r2SCAN+rVV10 gives LiMgZnAlTe4 in I-4 an E_form of -0.80 eV atom⁻¹.
r²SCAN gives CuGe2O5 in P1 an E_form of -1.53 eV atom⁻¹.
r2SCAN+rVV10 gives ZrMo2O7 in P-1 an E_form of -2.55 eV atom⁻¹.
r2SCAN+U predicts that SrGe2VO6 in C2/c, No. 15 has an E_form of -2.34 eV atom⁻¹.